compound	symmetry	case	theory	remark	result
cubic cobalt monosilicide	P2₁3	isolated 0.76 nm thick (111) slab, non-symmetric slab of 12 atomic layers, top terminated by Co at 0.71 Å above the next Si plane, ordered O adsorbate layer at 3 atoms/nm² on that face, 300 K, conduction along [12̄1]	RPBE on rescaled r2SCAN geometries	not checked against measurements; functionals differ widely on its moments	ballistic conductance divided by width (Gb/W) 1.80 G₀/nm; ballistic conductance normalised to cross-sectional area 0.181 ×10¹⁵ S/m²; ballistic conductance per unit area relative to bulk 2.38; conductivity relative to bulk at the same constant relaxation time 1.77; relative contribution of the majority spin channel to the total ballistic conductance 49 %; ballistic conductance ratio G/G_clean (same crystallographic direction) 0.680
Al(dmap)I2 adsorbed on Al-terminated Ni2Al3(10-11)	-	dmap: 1-dimethylamino-2-propoxide	rev-vdW-DF2	this method missed its lab check on binding energies; some starts fell apart, so it may be short-lived	harmonic Gibbs free energy of adsorption at 10 Pa and 200 °C -0.64 eV; harmonic Gibbs free energy of adsorption at 10 Pa and 300 °C -0.35 eV; harmonic Gibbs free energy of adsorption at 10 Pa and 400 °C -0.06 eV
a-In-Zn-O (cation ratio In:Zn = 1:2)	-	O atom (bonded to 2 In and 2 Zn at 1.94 to 2.49 Å), quenched sample no. 3, free of defects	r2SCAN with semicore states	such values missed their lab check; a learned potential made the glass; the sign means little, as η is near 1	¹⁷O quadrupole coupling C_Q (eQV_zz/h) 1.33 MHz
niobium (110) surface, bare before adsorption, with 6.5 × 10¹⁴ S atoms/cm² adsorbed	-	removal of one surface atom as Nb(g), simulation cell with a 0.92 nm² cross-section parallel to the surface	rev-vdW-DF2//r2SCAN+rVV10	not checked against measurements; an upper bound	lowest removal energy found among the sites, with any ligands supplied by the surface 7.96 eV
wurtzite zinc(II) oxide	P6₃mc	Al_{Zn}–Ag_{Zn}, charge 0, C1 symmetry, local vibrational mode: the 8th highest of 8, in a phonon gap	r²SCAN	its lab check passed, but had no case like this	wave number within the harmonic approximation 282 cm^-1; harmonic vibrational frequency with ¹⁸O substituted for ¹⁶O at an O site 1.75 Å from the defect Al atom 277 cm^-1
one H sitting in an O vacancy of amorphous In-Sb oxide having In:Sb = 5:1	-	q = +1, d(H–Sb) = 1.74 Å, d_min(H···O) = 2.45 Å	r²SCAN	a learned potential made the glass; this method's wavenumbers just missed their lab check	highest-frequency H vibrational mode (harmonic) 1770 cm^-1; Bader net charge on hydrogen -0.40 e
the aqueous cleavage of the Si-H bond of Si(GeH3)3-H (a cluster model of SiGe) by NH2O⁻	-	3 further explicit waters, etchant at 1 mol/L, associative path	LC-ωPBE-D3(BJ)/SMD//B3LYP-D4	this method missed its lab check; the change with temperature is unreliable	log10 of the per-bond transition state theory rate in s⁻¹ at 80 °C in 1 M etchant 0.1
MoO₂F₂* → MoOF₂* + O* on Mo(110) precovered with 7.1 CH₃/nm²	-	1.12 nm² of surface per periodic cell	r2SCAN+rVV10//rev-vdW-DF2	the same calculation in rev-vdW-DF2 missed its lab check on clean surfaces' barriers; the clean surface was searched harder than the layer	ΔEa,app (covered − clean), with gas-phase reference states 1.69 eV
bare zinc-blende ZnS(110)	-	surface Zn atom (bonded to 3 S, and to Cl of the adsorbate; 2.2 Å below the adsorbate-free surface's top heavy atom) beside reacted SiCl4 (split into Cl3Si (on S and Zn) and Cl (on Zn)), surface concentration Γ = 0.82 nm⁻²	r2SCAN+rVV10	other products may be lower	zinc–sulfur bond length 2.29 angstrom; zinc–chlorine bond distance to the adsorbate 2.39 angstrom
entrance-channel complex of the gas-phase Nb(CH₃)₃Cl₂ + Zn(C₂H₅)₂ → Nb(C₂H₅)(CH₃)₂Cl₂ + Zn(C₂H₅)(CH₃) exchange reaction	-	S = 0	ωB97X-D3(BJ)	-	entropy with respect to the infinitely separated reactants (298 K, 1 bar) -172.2 J/(mol K); net charge of the first reactant fragment from Hirshfeld population analysis 0.08 e
gas-phase ligand exchange MoHCp(CO)3 + AlCl3 → MoHCl(CO)3 + AlCpCl2	-	-	transition-state theory with Eckart tunneling on r2SCAN-D4//ωB97X-D3(BJ)	not checked against measurements; in ωB97M-V at 300 °C it's limited by the products' separation, so only an upper bound	decadic logarithm of the reaction rate constant in cm³ per molecule per second at 100 °C in the high-pressure limit -31.5; decadic logarithm of the reaction rate constant in cm³ per molecule per second at 200 °C in the high-pressure limit -26.4; decadic logarithm of the reaction rate constant in cm³ per molecule per second at 300 °C in the high-pressure limit -23.1; decadic logarithm of the reaction rate constant in cm³ per molecule per second at 400 °C in the high-pressure limit -20.9
solid Os(C9H12)(C6H10)(CO) (C9H12 has SMILES C1=CC2CC=CC(C1)C2, C6H10 has SMILES C=C(C)C(=C)C)	-	P1̄ molecular solid, 2 f.u. in each primitive cell, hypothetical packing borrowed from the analogous ruthenium compound	r2SCAN-D4//rev-vdW-DF2	the same calculation in rev-vdW-DF2 missed its lab check on differences between like compounds; melting and decomposition are ignored; this method overstates metal-organics' vapor pressures, on average over tenfold	log10(p_vap/Pa) at 25 °C -0.7; log10(p_vap/Pa) at 75 °C 1.7; log10(p_vap/Pa) at 125 °C 3.5; log10(p_vap/Pa) at 175 °C 4.9; subl. temp. (VP = 1 mmHg) 359 K